The Va_{N}–Va_{Al} pair in wurtzite aluminum nitride (No. 186) (net spin 0 μB at charge +2 and 1 μB at charge +1) was studied in HISS (remark: the spin is unsure; may be a broken-symmetry spin state), where its configuration-coordinate difference ΔQ between the q = +2 and q = +1 equilibrium geometries equals 1.27 amu^½ Å and its maximum displacement of any atom between the q = +2 and q = +1 geometries equals 0.12 angstrom. Within r2SCAN+rVV10//rev-vdW-DF2, conversion of the ring species cyclo[C(O)CCHCHCHCH]* to cyclo[C(O)CCCHCHCH]* with release of H* onto Ir(100) (remark: not checked against measurements) is found to have an energy change of the surface reaction, each species adsorbed on its own of -0.07 eV. A C atom (bonded to 3 H and N; one of 6 alike) of intact adsorbed ZrCp(NMe2)3 on dried a-SiO₂ with strained, exposed Si atoms and 1.4 free OH groups per nm² (coverage 0.69 per nm²) was studied in r2SCAN ΔSCF on r2SCAN+rVV10 geometries (remark: its lab check passed, but had no case like this; one small patch, and a learned potential made the glass; the surface is metastable, as it has a lower form; partly dissociated, with a bond stretched by over 18%; at best metastable, as a reacted form is lower), where its C 1s binding energy (referenced to the vacuum level of the adsorbate-free surface, calibrated to one measured line) equals 291.70 eV. The recoil ejection of AlBr from the surface of (111) surface of aluminum, initially bare, with 1.2 bromine atoms added per square nanometer (kick along the outward normal to the group AlBr as a whole, which has 6 Al-Al bonds to the surface and whose Al lies 2.37 Å below the highest atom, 0.83 nm² cell at 0 K) was studied in r2SCAN+rVV10 on r2SCAN geometries (remark: the same calculation in r2SCAN missed its lab check on differences between elements' cohesive energies), where its rigid separation energy of neutral AlBr from the surface (no atoms relaxed) equals 2.74 eV.